Calculated properties

1. CdHg2ZnTe4 (P3m1): evGW0@r²SCAN computed band gap 0.61 eV
2. cubic CuGaGe (F-43m, #216): DFT (PBEsol) intrinsic resistivity at 300 K 9.7 uOhm cm
3. monoclinic Sc2InAlN4 (P2/m, #10), ε_[100] = +1.2%, uniaxial: r2SCAN meta-GGA unit-cell parameter a 5.447 angstrom, lattice parameter b 3.157 angstrom, cell length c 5.495 angstrom, calculated density 5.383 g/cm^3, mean nearest-neighbor separation 2.197 angstrom, shortest center-to-vertex distance in the In coordination polyhedron 2.256 angstrom
4. tetragonal BaLaAuO4 (I4mm, #107): DFT (PBEsol) lowest ω_opt(Γ) (< 0 if imaginary) -76.83 cm-1
5. orthorhombic Mg2CuAl (Amm2, #38): PET-OMAD-S (machine-learned potential) (remark: without LO-TO splitting) highest phonon wavenumber at q = 0 (without LO–TO splitting) 324 cm-1
6. hexagonal Sc2SeS (P6_3/mmc, #194): DFT-LDA formation energy from the elements -2.09 eV atom⁻¹
7. cubic Ti6PtGa (Pm-3, #200): MS-B86bl volume 16.1 Å^3/atom
8. cubic Mg6TiO8 (Fm-3m, #225): HSE06 hybrid DFT formation energy from the elements -2.87 eV atom⁻¹
9. monoclinic LaHTeSe (Pm, #6): DFT (PBEsol) mean nearest-neighbour distance of Se 2.249 angstrom
10. cubic CoIn (Pm-3m, #221): WC computed band gap 0.00 eV
11. rhombohedral CdGa4P4S (R3m, #160): DFT (PBEsol) C13 42.07 GPa, C33 164.2 GPa, C44 36.53 GPa, VRH Poisson's ratio 0.269, longitudinal wave velocity of the polycrystalline aggregate 5.623 km/s, transverse elastic wave velocity in the polycrystal 3.159 km/s
12. tetragonal IrRhPt10 (I4/mmm, #139): SevenNet-0 (machine-learned potential) lowest ω_opt(Γ) (< 0 if imaginary) 41.46 cm-1
13. CaZnLaAg (P4mm): r2SCAN meta-GGA density of states within about 0.2 eV of the Fermi energy 0.784 states/eV per atom, orientationally averaged unscreened plasma frequency 3.651 eV, in-plane Drude plasma frequency 4.119 eV, Drude ħω_p (c-axis component) 2.460 eV, ⟨ρλ⟩ (orientational average) 16.03 10⁻¹⁶ Ω m², in-plane ρλ product 12.47 10⁻¹⁶ Ω m²
14. tetragonal Sc2PN (P4/mmm, #123), at 1.5 GPa: HSE12 computed band gap 0.00 eV
15. tetragonal ZrGeTe (P4/nmm, #129): DFT (PBEsol) (remark: without LO-TO splitting) highest phonon wavenumber at q = 0 (without LO–TO splitting) 238 cm-1
16. orthorhombic MgZn3Se4 (Pmm2, #25): PET-OMat-S (machine-learned potential) incompressibility 53 GPa